formula; system; method; remark; result
α-cristobalite SiO2(101) with 4.9 single silanols per nm²; reaction O-H* + MoCl5 → O-MoCl4* + HCl, 1.63 nm² cell, gas at 10 Pa; transition-state theory on optB88-vdW//r2SCAN+rVV10; "r2SCAN+rVV10 missed its lab check on sticking probabilities; a lower path may exist; a proton moves first, over the path's highest saddle; includes a surface proton's move"; "log10 of the net rate per site in s⁻¹, ignoring competing reactions (150 °C) 3.6; log10 of the net rate per site in s⁻¹, ignoring competing reactions (250 °C) 2.5; log10 of the net rate per site in s⁻¹, ignoring competing reactions (350 °C) 1.8; log10 of the net rate per site in s⁻¹, ignoring competing reactions (450 °C) 1.3"
Cu(111) (clean surface); "reaction Ru(tmm)(CO)3 → Ru(CO)3* + tmm* (Ru(tmm)(CO)3 = tricarbonyl(trimethylenemethane)ruthenium) at a full inhibitor layer of butyltrihydroxysilane (bound by Si(nBu)(OH)3 → SiC4H11O3* + ½ H2; 5.4 per nm²), 1.48 nm² cell, gas at 10 Pa"; transition-state theory on rev-vdW-DF2//r2SCAN+rVV10; "not checked against measurements; a surface atom is drawn up, over an unknown barrier; from a constrained structure, not a true saddle; its electronic state is in doubt; the final products' energy is unknown; the reference layer relaxed to a lower form; with estimated vibrations"; "log10 of the net rate per site in s⁻¹, ignoring competing reactions (150 °C) -46.2; log10 of the net rate per site in s⁻¹, ignoring competing reactions (250 °C) -37.4; log10 of the net rate per site in s⁻¹, ignoring competing reactions (350 °C) -31.5"